Pbcn Hf<sub>0.5</sub>Zr<sub>0.5</sub>O<sub>2</sub> (111) slab in vacuum (5 cation layers), indices based on a 4.9 × 5.7 × 5.2 Å unit cell, alternating Hf/Zr layers, 2 NH substituted for O per 48 Å² on each side; LDA on r2SCAN+rVV10 geometries (remark: not checked against measurements; the bare film is only metastable; it may have no barrier to the lower form; only metastable); total-energy change per substitution of NH for O on the bare film, with uptake of NH<sub>3</sub> and release of H<sub>2</sub>O (negative when energetically favoured): 1.132 eV
isolated slab with 5 metal-atom layers built from bulk Fm-3m ZrO<sub>2</sub> in the (111) orientation, after replacement of 2 O with 2 NH per 45 Å² on each of the two surfaces; r2SCAN+rVV10 (remark: not checked against measurements; the film left that phase as it relaxed, and what it became depends on the search; the bare film was held to its symmetry); total-energy change per substitution of NH for O on the bare film, with uptake of NH<sub>3</sub> and release of H<sub>2</sub>O (negative when energetically favoured): 0.845 eV
a free-standing (111) film of 5 cation layers cut from cubic (Fm-3m) HfO2, with 2 × (O replaced by NH) on each face per 44 Å² cell; r2SCAN on r2SCAN+rVV10 geometries (remark: not checked against measurements; the film left that phase as it relaxed, and what it became depends on the search; the bare film was held to its symmetry); total-energy change per substitution of NH for O on the bare film, with uptake of NH<sub>3</sub> and release of H<sub>2</sub>O (negative when energetically favoured): 0.818 eV